First-principles data

According to PBEsol, Sb substituting for Te (next to 1 Cd and 3 Zn) in Cd3HgZn2Te6 (space group Pm) (1 in 12) has a ΔE_sub of 1.38 eV.
According to PBEsol, Ti substituting for Ga (site 2 of 2) in Ag2CdZn3Ga2S8 (space group P1) (1 in 4) has a ΔE_sub of -0.55 eV.
According to r2SCAN, tellurium incorporated on the iodine sublattice (site 2 of 2) in a sheet of Bi2SSeI2 (1 in 12) has a ΔE_sub of 1.77 eV.
According to PBEsol, chromium incorporated on the titanium sublattice (next to 10 Pd and 4 Ti) in Ti3Pd5 (space group P4/mmm) (1 in 12) has a ΔE_sub of 1.92 eV.
At the PBEsol level, zinc incorporated on the gallium sublattice (next to 4 As) in GaAlAsSb (space group R3m) (1 in 8) shows a ΔE_sub of 0.37 eV.
According to HSE06, Cu substituting for Si in HfPtSi (space group Pnma) (1 in 8) (remark: doubtful: it includes the strain energy of another functional's geometry) has a ΔE_sub of 2.03 eV.
According to r2SCAN+D3(BJ)-ATM, bismuth incorporated on the zirconium sublattice in zirconium vanadate (ZrV2O7) (space group Pa-3) (1 in 4) has a ΔE_sub of 8.86 eV.
At the HSE06 level, arsenic incorporated on the nitrogen sublattice in Ti3InN (space group Cmmm) (1 in 6) shows a ΔE_sub of 3.91 eV.
According to HSE06, chlorine incorporated on the selenium sublattice (next to 3 Cu and 1 Si) in Cu2SiSe3 (space group Imm2) (1 in 15) has a ΔE_sub of 0.38 eV.
At the HSE06 level, germanium incorporated on the silicon sublattice in Zn2SnSiP4 (space group I-4) (1 in 5) (remark: doubtful: it includes the strain energy of another functional's geometry) shows a ΔE_sub of 0.44 eV.
At the LDA level, bismuth incorporated on the molybdenum sublattice (next to 6 S) in TiMoS3Te (space group P3m1) (1 in 6) (remark: doubtful: it includes the strain energy of another functional's geometry) shows a ΔE_sub of 4.11 eV.
According to PBEsol, manganese incorporated on the palladium sublattice (next to 8 Pd and 3 Te) in Pd8GaTe2 (space group P-1) (1 in 24) has a ΔE_sub of 0.51 eV.
According to HSE06, S substituting for O (site 1 of 3) in Sr2SnO4 (space group P42/ncm) (1 in 16) has a ΔE_sub of 3.67 eV.
At the SG4 level, platinum incorporated on the rhodium sublattice in Heusler Rh2CuSn (1 in 16) (remark: doubtful: it includes the strain energy of another functional's geometry) shows a ΔE_sub of -0.06 eV.
At the PBEsol level, carbon incorporated on the nitrogen sublattice (next to 4 Sc and 2 Y) in Y2Sc3InN6 (space group P2/m) (1 in 12) shows a ΔE_sub of 3.95 eV.
At the LDA level, molybdenum incorporated on the silicon sublattice in monoclinic Cu2SiS3 (space group Cc) (1 in 6) (remark: doubtful: it includes the strain energy of another functional's geometry) shows a ΔE_sub of 1.45 eV.